With r2SCAN, we obtain for the (001) face of monoclinic Mg4Cu8Ge4PTe15 (Cm) an E_surf of 0.38 J/m^2.

Calculations on the (001) face of monoclinic silver gold sulfide (AgAuS) (P2_1/m) with r2SCAN (remark: perhaps lowered by a distortion) yield an E_surf of 0.47 J/m^2.

Calculations on the (11-20) face of rhombohedral ordered Hg0.2Cd0.8Te (R3m) with r2SCAN+rVV10 yield an E_surf of 0.35 J/m^2.

Calculations on the (001) surface of Cu16Mg8RhGe7Te32 (I-42m) with r2SCAN+rVV10 yield an E_surf of 0.56 J/m^2.

With r2SCAN, we obtain for the (10-12) face of trigonal barium iron tantalum oxide (Ba3FeTa2O9) (P-3m1) an E_surf of 1.11 J/m^2.

Calculations on the (213) surface of Zr2Zn (I4/mmm) with r2SCAN yield an E_surf of 1.77 J/m^2.

Calculations on the (310) face of cubic magnesium orthogermanate (Fd-3m) with r2SCAN yield an E_surf of 2.00 J/m^2.

With r2SCAN, we obtain for the (001) face of orthorhombic intermetallic Tb2Ni2Al (Immm) (non-spin-polarized) an E_surf of 1.24 J/m^2.

With r2SCAN, we obtain for the (103) face of orthorhombic intermetallic SmCu6In6 (Immm) an E_surf of 1.06 J/m^2.

Calculations on the (311) face of cubic intermetallic TiPtZn2 (Fm-3m) with LDA (remark: perhaps lowered by a distortion) yield an E_surf of 1.82 J/m^2.

With r2SCAN+rVV10, we obtain for the (001) face of monoclinic titanium vanadium oxide (TiV2O4) (C2/m) an E_surf of 1.47 J/m^2.

With r2SCAN, we obtain for the (110) face of tetragonal intermetallic MnGa2 (P4/mmm) an E_surf of 1.25 J/m^2.